Calculated properties

Q: What does r²SCAN+rVV10 give for the band of the W-Cl stretch of Cl bonded to W (one mode per cell) at the reacting site after the step WCl4* → WCl3* + Cl* (earlier: WCl5 dissociates at its bond to Cl) on pristine Ru(0001) slab (cell area 1.0 nm²) (remark: the product may have lower forms)?
A: The mean bond length ⟨r⟩ of the stretching bonds is 2.316 angstrom and the axial component of the bond's Cartesian interatomic force constant is 11.2 eV/Å².

Task: estimate the r²SCAN+rVV10 result for the band of the antisymmetric Si-C stretch of CH3 bonded to Si (mixed with the rock of CH3 bonded to Si; one mode per cell) at the reacting site after the step O-H* + SiMe2(NMe2)2 → O-SiMe2(NMe2)* + HNMe2 on (0001)-oriented α-Al$_{2}$O$_{3}$ with a hydroxylated surface (15.3 bridging OH sites/nm²) (cell area 1.4 nm²) (remark: the product may have lower forms).
Answer: mean bond length ⟨r⟩ of the stretching bonds 1.873 angstrom, axial component of the bond's Cartesian interatomic force constant 14.2 eV/Å² and portion of the band attributable to the stated motion 37 %